With rVV10, we obtain for C12H8AgN5Se3 (C2, no. 5) a direction-averaged hole mass mh (harmonic mean) of 0.406 m_e.

Calculations on Sr3Al3Ge2NbO14 (P321) with PBEsol (remark: doubtful) yield a direction-averaged hole mass mh (harmonic mean) of 2.931 m_e.

With rVV10, we obtain for C2HCl5 (P2_1/c, no. 14) (remark: doubtful) a direction-averaged hole mass mh (harmonic mean) of 2.248 m_e.

With HSE06, we obtain for HgCoC4N4Se4 (I-4, no. 82) (+1.6% equibiaxial strain in (001), other strain components zero) a direction-averaged hole mass mh (harmonic mean) of 2.746 m_e, a largest atomic spin magnetic moment of 2.607 μ_B, a strain energy Es of 0.778 meV/atom and a mean in-plane normal stress in the tension-positive convention of 0.308 GPa.

Calculations on potassium sodium niobium oxide (K3NaNb4O12) (Im-3m, no. 229) (under biaxial strain of -3.6% in the (111) plane) with r2SCAN (remark: doubtful) yield a direction-averaged hole mass mh (harmonic mean) of 1.455 m_e and a strain energy Es of 37.95 meV/atom.

Calculations on RhC6N6H3 (P-31m, no. 162) (under biaxial strain of +2.4% in the (0001) plane) with rVV10 (remark: doubtful: it relaxed to a cell whose proportions differ from the given one's by over 8%) yield a direction-averaged hole mass mh (harmonic mean) of 3.028 m_e, a strain energy Es of 0.681 meV/atom and a mean in-plane normal stress in the tension-positive convention of 0.319 GPa.

Calculations on magnesium lead zinc sulfide (Mg2PbZnS4) (P3m1, no. 156) with SCAN+rVV10 yield a direction-averaged hole mass mh (harmonic mean) of 1.600 m_e.

Calculations on MgZn5S4Se2 (P3m1, no. 156) (4 GPa) with r2SCAN yield a direction-averaged hole mass mh (harmonic mean) of 0.455 m_e.

With r²SCAN+rVV10, we obtain for potassium lead tantalum oxide (K2PbTa2O7) (I4/mmm, no. 139) a direction-averaged hole mass mh (harmonic mean) of 1.111 m_e.

With r²SCAN+rVV10, we obtain for Ge2Sn3ZnO6 (P4mm, no. 99) (2 GPa) a direction-averaged hole mass mh (harmonic mean) of 1.197 m_e.

Calculations on C6H4Br2O2S (Pc, no. 7) with PBEsol+D3(BJ) (remark: doubtful) yield a direction-averaged hole mass mh (harmonic mean) of 6.161 m_e.

With PBEsol, we obtain for lutetium copper oxide (LuCuO3) (Pbcm, no. 57) (+2.25% shear deformation between [010] and [001]) a direction-averaged hole mass mh (harmonic mean) of 1.110 m_e, a median energy of optical transitions of 2.309 eV, a strain energy Es of 1.167 meV/atom and a shear stress τ of 1.430 GPa.